Calculated properties

Within r2SCAN+rVV10//rev-vdW-DF2, the dissociation of adsorbed CH₃C(O)NCH₂ into adsorbed CH₃C(O)NCH and H on Ru(10-15) (remark: not checked against measurements) is found to have a ΔrE for separately adsorbed species of -0.03 eV. Within optB88-vdW//rev-vdW-DF2, the dissociation of adsorbed WO(C₂H₅)Cl₃ into adsorbed WO(C₂H₄)Cl₃ and H on W(110) (remark: this method puts whole depositions too far uphill; a bond is so stretched that an adsorbate may be little more than its pieces) is found to have a ΔrE for separately adsorbed species of -0.55 eV. the dissociation of adsorbed CH₃C(CH₂)N into adsorbed CH₃C(CH)N and H on Mo(321) was studied in optB88-vdW//rev-vdW-DF2 (remark: not checked against measurements), where its ΔrE for separately adsorbed species equals -0.61 eV. The etch step PF3(g) → F (on 2 Zn) + PF2 (on 1 O and 1 Zn) (PF3 breaking its P-F bond) on bare WZ ZnO (10-10) surface (A_cell = 1.34 nm²) was studied in RPBE//r2SCAN+rVV10 (remark: not checked against measurements), where its reaction energy from separated reactants to product equals -0.66 eV. The reaction [CH3S]* + Hf(NMe2)4 → NMe2* + [CH3S]Hf(NMe2)3 (Hf(NMe2)4 = tetrakis(dimethylamido)hafnium) at a full inhibitor layer of methanethiol (bound by MeSH → CH3S* + ½ H2; 6.1 per nm²) on bare Cu(111) surface (in-plane cell area 1.48 nm²) was studied in rev-vdW-DF2//r2SCAN+rVV10 (remark: not checked against measurements), where its reaction energy with the products still adsorbed, referenced to the separated reactants equals 1.44 eV. the reaction PtF* + H* → Pt* + HF* on Si-terminated PtSi(011) (axes b < a < c) was studied in RPBE//rev-vdW-DF2 (remark: this method puts whole depositions too far uphill), where its ΔrE for separately adsorbed species equals 0.89 eV. Within optB88-vdW//r2SCAN+rVV10, the reaction [C2H5O]* + HfCl4 → Cl* + [C2H5O]HfCl3 at a full inhibitor layer of ethanol (bound by EtOH + OH* → C2H5O* + H2O; 4.7 per nm²) on amorphous Ta2O5 with 4.7 OH per nm² (1.27 nm² cell) (remark: not checked against measurements; in the adsorbed product the ligand only bridges to the surface; one patch of a glass that a learned potential made; the slab has a lower form) is found to have a reaction energy with the products still adsorbed, referenced to the separated reactants of -1.25 eV. the reaction Al(CH3CH(CH2)CH3)(dmap)* → Al(dmap)* + CH3CH(CH2)CH3* on Al/Ni-terminated NiAl(110) (dmap: 1-dimethylamino-2-propoxide) was studied in rev-vdW-DF2 (remark: this method puts whole depositions too far uphill), where its ΔrE for separately adsorbed species equals 0.88 eV. Within RPBE//rev-vdW-DF2, the reaction cyclo[CH2CH2CH2CHCH]* → cyclo[CH2CH2CHCHCH]* + H* on Si-terminated C49-TiSi2(021) (axes a < c < b) (remark: not checked against measurements) is found to have a ΔrE for separately adsorbed species of 0.54 eV. Within rev-vdW-DF2//r2SCAN+rVV10, the reaction [CHO2]* + HfCl4 → Cl* + [CHO2]HfCl3 at a full inhibitor layer of HCOOH (bound by HCOOH + OH* → CHO2* + H2O; 4.1 per nm²) on amorphous SiO₂ film surface with an areal OH density of 4.1/nm² (in-plane cell area 1.45 nm²) (remark: not checked against measurements; one patch of a glass that a learned potential made; the slab has a lower form) is found to have a reaction energy with the products still adsorbed, referenced to the separated reactants of -0.62 eV and an overall energy change of reaction from isolated reactants to isolated products of 0.16 eV. Within RPBE//rev-vdW-DF2, the elementary step Co(CH₂CCH₂)(CO)₃* + * → Co(CH₂CCH₂)(CO)₂* + CO* on Co(0001) (remark: this method puts whole depositions too far uphill) is found to have a ΔrE for separately adsorbed species of -0.45 eV. the reaction Al(CH3CH(CH2)CH3)(Cp)* → Al(Cp)* + CH3CH(CH2)CH3* on Al-terminated RuAl(100) was studied in optB88-vdW//rev-vdW-DF2 (remark: this method puts whole depositions too far uphill), where its ΔrE for separately adsorbed species equals 0.40 eV. CH₃NH* → CH₂NH* + H* on the Si-terminated tetragonal WSi₂(112) surface was studied in RPBE//rev-vdW-DF2 (remark: not checked against measurements), where its ΔrE for separately adsorbed species equals 0.39 eV. Within r2SCAN+rVV10//rev-vdW-DF2, the reaction Rh(EtCp)* + H* → Rh* + EtCpH* on Rh(111) (EtCpH: 1-ethylcyclopentadiene) (remark: this method puts whole depositions too far uphill; the slab's lower magnetic state isn't used) is found to have a ΔrE for separately adsorbed species of 0.81 eV. Within optB88-vdW//rev-vdW-DF2, the reaction Ti(N(CH3)2)3(Cp)* → Ti(N(CH3)2)3* + (Cp)* on Al-terminated γ-TiAl(110) (remark: this method puts whole depositions too far uphill) is found to have a ΔrE for separately adsorbed species of -0.92 eV. Within r2SCAN+rVV10, the reaction Si-N + HF → Si-F + H-N of one molecule with one Si-N bond in hydrogenated amorphous silicon carbon nitride (SiCN:H) with 21 at.% H (model composition Si₄₆N₃₂C₂₆H₂₈) (single bond of length 1.81 Å chosen for a low saddle-point energy, nearest neighbours 2 N and 2 C for the attacked Si and 3 Si for the leaving N, angles to the bond at the latter 95° and 130°) (remark: this method missed its lab check on reaction energies; the glass is a bond-switching model; this glass's gap and easiest reactions may be those of defects) is found to have an energy change on reaction, starting from the free gas and the gas-free glass (negative when favoured) of -1.25 eV. the elementary step Al(CH₃CH(CH₂)CH₃)3* + TiCl₄* → Al(CH₃CH(CH₂)CH₃)3Cl* + TiCl₃* over Al₃Ti(110) with Al termination was studied in r2SCAN+rVV10//rev-vdW-DF2 (remark: this method puts whole depositions too far uphill; may include the slab's own magnetism), where its ΔrE for separately adsorbed species equals 0.27 eV. Within ωB97M-V//r2SCAN+rVV10, the reaction C4H9O2* + H2O → C4H10O2 + OH* at a full inhibitor layer of butanal (bound by butanal + H* → C4H9O*; 3.0 per nm²) on hydroxylated m-ZrO₂(-111), bridging OH coverage 4.5 nm⁻² (in-plane cell area 1.33 nm²) (remark: r2SCAN+rVV10 missed its lab check on layers' densities and losses) is found to have a reaction energy with the products still adsorbed, referenced to the separated reactants of -0.08 eV, an overall energy change of reaction from isolated reactants to isolated products of 1.53 eV, an E(separated products) − E(separated reactants), with the surface annealed of 1.27 eV and a desorption energy of the gaseous by-product of 1.61 eV. Within RPBE//r2SCAN+rVV10, the etch step (*Si)2(*SiCl)GeCl + Cl(g) → Ge-Cl-Si, with the radical bridging the two atoms whose bond has parted (Cl• breaking the Ge-Si dimer bond, from the Ge side; Ge in place of the reacting Si atom) on (2×1)-reconstructed Si(100) carrying one Cl on every dimer atom (1.18 nm² slab cell) (remark: not checked against measurements; its electronic state is in doubt; other bonds change too; without the halogen atom's spin-orbit coupling) is found to have a reaction energy from the separated reactants to the product of -0.59 eV. The reaction GaMe3 → GaMe2* + Me* (dissociative adsorption) on bare Ir(111) surface (in-plane supercell area 1.02 nm²) was studied in r2SCAN+rVV10 (remark: not checked against measurements), where its reaction energy relative to the separated reactants equals -2.32 eV. The reaction PCl3 → PCl2* + Cl* on Ge(100)-2×1:H, with a single H on every dimer atom (in-plane cell area 1.28 nm²) was studied in r2SCAN+rVV10 (remark: not checked against measurements; other bonds change too), where its reaction energy with the products still adsorbed, referenced to the separated reactants equals 0.16 eV. PH₂(a) → PH(a) + H(a) on the Si-terminated (110) face of Mo₃Si was studied in rev-vdW-DF2 (remark: not checked against measurements), where its ΔrE for separately adsorbed species equals -0.36 eV. Within optB88-vdW//r2SCAN+rVV10, the reaction HfCl4 → HfCl3* + Cl* on clean, unfunctionalized surface of amorphous HfO₂ (in-plane cell area 1.19 nm²) (remark: not checked against measurements; one patch of a glass that a learned potential made; other bonds change too) is found to have a reaction energy with the products still adsorbed, referenced to the separated reactants of -3.66 eV. Within HSE06-D3(BJ)//r2SCAN+rVV10, the reaction O-H* + Ru(dmbd)(CO)3 → O-Ru(CO)3(dmbd·H)* (Ru(dmbd)(CO)3 = tricarbonyl(2,3-dimethylbutadiene)ruthenium) on amorphous WO₃ with 4.1 × 10¹⁴ OH/cm² (model of W native oxide) (in-plane cell area 1.46 nm²) (remark: not checked against measurements; one patch of a glass that a learned potential made) is found to have a reaction energy with the products still adsorbed, referenced to the separated reactants of -0.85 eV. Within r2SCAN+rVV10//rev-vdW-DF2, the surface step RhF₆* + AlCl₂* → RhF₅* + AlCl₂F* on the Al/Rh-terminated (110) face of RhAl (remark: this method puts whole depositions too far uphill) is found to have a ΔrE for separately adsorbed species of -4.23 eV. The reaction B2H6(g) → BH3* + BH3(g) (dissociative adsorption; one BH3 stays on the Si atom) at the two atoms of one dimer (bare Si and bare Sb) on otherwise H-covered Si(001)-2×1 (2.36 nm² cell) was studied in RPBE//r2SCAN+rVV10 (remark: not checked against measurements; other bonds change too; the surface rearranged as it relaxed), where its reaction energy after desorption of the gaseous product, relative to the separated reactants equals 1.29 eV. Within rev-vdW-DF2 on r2SCAN+rVV10 geometries, the reaction Si-O + HF → Si-F + H-O of one molecule with one Si-O bond in amorphous Zn2SiO4 (at one 1.63 Å bond picked as typical, with the attacked Si bonded to 4 O, and the leaving O to 1 Si and 2 Zn at angles of 122° and 129° to the bond) (remark: the same calculation in r2SCAN+rVV10 missed its lab check on reaction energies; a learned potential made the glass; other bonds change too; the search is unsure in glasses with a metal) is found to have an energy change on reaction, starting from the free gas and the gas-free glass (negative when favoured) of -0.13 eV. Within rev-vdW-DF2, the dissociation of adsorbed SiCl₂F into adsorbed SiClF and Cl on Ni/Si-terminated NiSi(010) (b < a < c setting) (remark: not checked against measurements) is found to have a ΔrE for separately adsorbed species of -0.65 eV. The reaction Si-H + H2S → Si-SH + H2 of one molecule with one Si-H bond in hydrogenated amorphous silicon carbon nitride (SiCN:H) with 39 at.% H (model composition Si₃₆N₂₂C₂₈H₅₄) (at one 1.49 Å bond picked as typical, with the attacked Si bonded to H at 1.49, N at 1.74, N at 1.75 and C at 1.88 Å, and the leaving H to 1 Si) was studied in rev-vdW-DF2 on r2SCAN+rVV10 geometries (remark: the same calculation in r2SCAN+rVV10 missed its lab check on reaction energies; the glass is a bond-switching model), where its reaction energy E_rxn (w.r.t. the isolated molecule and bare glass, by-product outgassed, negative if downhill) equals -0.39 eV. Within r2SCAN+rVV10//rev-vdW-DF2, iodine transfer from adsorbed SiFI₃ to the Si-terminated (10-11) surface of hexagonal MoSi₂ to form adsorbed SiFI₂ (remark: not checked against measurements; an adsorbate has partly split; the surface itself rearranges) is found to have a ΔrE for separately adsorbed species of -1.56 eV. Within rev-vdW-DF2, Al(C₂H₅)₂I(a) → Al(C₂H₅)₂(a) + I(a) on Al₃Sc(111)-Al/Sc (remark: this method puts whole depositions too far uphill; an adsorbate has partly split) is found to have a ΔrE for separately adsorbed species of -0.05 eV. SiH₃N(C(CH₃)(NCH₃))(CH₃)* → Me-amd* + SiH₃* on the Si-terminated NiSi₂(111) surface (Me-amd: N,N'-dimethylacetamidinate) was studied in optB88-vdW//rev-vdW-DF2 (remark: not checked against measurements), where its ΔrE for separately adsorbed species equals -0.78 eV.